Calculated properties

Mn2FePtNi4 [Cmmm] by r2SCAN+rVV10 => energy of formation -0.23 eV/atom
GeNi₃Se₄ [I4̄2m] by r2SCAN => energy of formation -0.24 eV/atom
LaMg₈ [I4/mmm] by r2SCAN => energy of formation -0.03 eV/atom
Ag12CuAu [Cmmm] by r2SCAN => energy of formation 0.00 eV/atom
YAu8Al2 [C2/m] by r2SCAN+D3(BJ)-ATM => energy of formation -0.43 eV/atom
Br₆Li₂Th [P3̄1m] by MACE-MPA-0+D3(BJ) (machine-learned potential) => energy of formation -1.95 eV/atom
PtSe₆SnV [Cm] by rVV10 => energy of formation -0.39 eV/atom
H₆HfK₂ [P6̄2m] by rSCAN (remark: doubtful: it includes the strain energy of another functional's geometry) => energy of formation -0.44 eV/atom
Nb₄Ru [R3̄m] by PBEsol => energy of formation -0.18 eV/atom
SeTi₃ [I4̄] by BEEF-vdW (remark: doubtful: it includes the strain energy of another functional's geometry) => energy of formation -0.59 eV/atom
Ir2SbAsS2 [P21] by PBEsol => energy of formation -0.58 eV/atom
InAl4As2Sb3 [Cm] by optB88-vdW (remark: doubtful: it includes the strain energy of another functional's geometry) => energy of formation -0.34 eV/atom
ordered Pb₄MgTe₀.₅S₂.₅Se₂ [Amm2] by PBEsol => energy of formation -0.61 eV/atom
Br₂Cl₄Cs₂Te [I4/mmm] by rSCAN (remark: doubtful: it includes the strain energy of another functional's geometry) => energy of formation -1.44 eV/atom
Ru2Co3 [Immm] by LDA (remark: doubtful: it includes the strain energy of another functional's geometry) => energy of formation 0.20 eV/atom
AlRu₅Ti₄ [P4/mmm] by r2SCAN => energy of formation -0.86 eV/atom
Ti2MoPd [Fm-3m] by HSE06 (remark: doubtful: it includes the strain energy of another functional's geometry) => energy of formation -0.43 eV/atom
Au₄PtSc₅ [P4/mmm] by MACE-MPA-0 (machine-learned potential) => energy of formation -0.89 eV/atom
Al₃Au₈ [R3̄c] by optPBE-vdW (remark: doubtful: it includes the strain energy of another functional's geometry) => energy of formation -0.27 eV/atom
Mg4Zn3O7 [Imm2] by vdW-DF2 (remark: doubtful: it includes the strain energy of another functional's geometry) => energy of formation -2.41 eV/atom
Hf₂S₅SeTi [Cm] by SCAN+rVV10 => energy of formation -1.68 eV/atom
ordered Ba₀.₅Sr₀.₅Cl₂ [R3̄m] by HSE06 => energy of formation -2.70 eV/atom
ordered Y₃As₀.₅Sb₁.₅Bi [C2] by r2SCAN => energy of formation -1.38 eV/atom
Ti5Ru6Al [Immm] by PBEsol => energy of formation -0.77 eV/atom